Simulation summary

r2SCAN gives Li4ScNp3S8 (No. 166) an avg. Bader vol. (Li) of 4.0 Å^3, an avg. Bader vol. (Sc) of 10.6 Å^3, an avg. Bader vol. (Np) of 20.3 Å^3 and an avg. Bader vol. (S) of 30.6 Å^3.
r²SCAN+U gives LaMnF7 (P21/c) a Pugh's ratio B/G of 1.70, a longitudinal sound velocity of 4.31 km s⁻¹, a transverse acoustic velocity of 2.47 km s⁻¹, a Debye-averaged speed of sound of 2.75 km s⁻¹, a Debye temp. of 334 K and a κph,min of 0.86 W/m-K.
r2SCAN gives GdPdSi (Pmmn) a Gd 5d partial density of states at the Fermi level per eV per Gd atom of 0.35, a Gd 4f partial density of states at the Fermi level per eV per Gd atom of 0.030, a Pd 4d partial density of states at the Fermi level per eV per Pd atom of 0.17 and a Si 3p partial density of states at the Fermi level per eV per Si atom of 0.33.
r2SCAN predicts that Ta3V3Ir2 (No. 25) has an Im ε_inter at ħω = 3 eV of 17 and an Im ε_inter at ħω = 5 eV of 12.